First-principles data

formula & space group & case & theory & computed band gap [eV] & experiment \\
\hline
W2S3Te & Imm2 & - & HSE06 hybrid DFT & 0.64 & - \\
ZrHf2SiO8 & I-4, No. 82 & - & r2SCAN+D3(BJ) & 4.78 & - \\
Bi3SbTe6 & Cm, No. 8 & - & HSE06+D3(BJ) & 0.91 & - \\
Ga3Zn3Mo & R-3m, No. 166 & - & HSE06 hybrid DFT & 0.00 & - \\
CrHfAs2 & P-3m1 & +2% biaxial strain in the (0001) plane, other dimensions held & SCAN & 0.00 & - \\
Ti5Si & Cmmm & - & HSE06 hybrid DFT & 0.00 & - \\
BiInSr2O6 & C2/m, No. 12 & - & HSE06 hybrid DFT & 1.98 & - \\
PdKRbCl4 & Pmmm, No. 47 & - & DFT (PBEsol) & 1.58 & - \\
RbCuC2 & P4/mmm & - & HISS+SOC & 3.47 & - \\
ZrHfGeP & R3m, No. 160 & - & PBEsol+SOC & 0.00 & - \\
SnCaCl4 & C2/m, No. 12 & - & HSE06 hybrid DFT & 3.84 & - \\
AuCuRb2O4 & Amm2, No. 38 & - & r2SCAN meta-GGA & 0.97 & - \\
BiBa4AsO8 & Cmmm, No. 65 & uniaxial strain ∥ [100]: -0.75% & HSE06 hybrid DFT & 2.74 & - \\
Ga2PAs & P21/m, No. 11 & - & GW (G₀W₀@PBEsol) & 0.89 & GaP0.5As0.5 (alloy, F-43m): band gap 2.05 eV \\
Cu2ZnSiSe4 & I-42m & - & DFT-LDA & 0.42 & Cu2ZnSiSe4 (wurtz-stannite, Pmn21): band gap 2.2 eV (300 K, indirect) \\
PbCdSe2 & Pmc21, No. 26 & - & r2SCAN+SOC & 1.50 & - \\